DFT results

crystal	symmetry	case	method	remark	surface energy [J/m2]
Ba₁₅GdMnSc₁₅O₄₀(010) surface	P1	-	DFT-r2SCAN	-	1.0
Pb₄PtIr₃O₁₄(101) surface	Pmna	-	DFT-r2SCAN	-	1.1
Na3NiAg2Sn3	P-62m	(10-11) surface, no spin	DFT-r2SCAN	-	0.6
Cu₃AsS₄(210) surface	Pmn2₁	-	DFT-r2SCAN	-	0.3
Nb₆As₇(0001) surface	P6̄m2	-	DFT-r2SCAN	-	0.9
Mg₃Co₂Ga₇(100) surface	C2/c	treated as non-magnetic	DFT-r2SCAN	-	1.0
TlMg₇RhSn₁₅O₄₀(12̄0) surface	P1	-	DFT-r2SCAN	-	0.9
ScIr₂Si₂(103) surface	I4/mmm	-	DFT-r2SCAN	-	1.9
Y3Sc7O14	Cm	(102) surface	DFT-r2SCAN	-	1.4
Ta₃Re₂(001) surface	I4/mmm	-	DFT-PBEsol	-	3.6
CaBAsO5	P31	(10-10) surface	DFT-r2SCAN	-	0.7
KLa₂Te₃(101̄2) surface	P3̄m1	-	r²SCAN+rVV10	-	0.5
Sr4Mg2WTeO12	P-1	(120) surface	r²SCAN+rVV10	-	1.5
Th₃UC₄(201) surface	Cmmm	-	DFT-r2SCAN	-	1.0
Ba₂BiInO₆(311) surface	Fm3̄m	-	DFT-r2SCAN	-	1.1
Ca₉Si₄O₁₆(O₂)	P2₁/c	(101) slab	DFT-r2SCAN	perhaps lowered by a distortion	1.4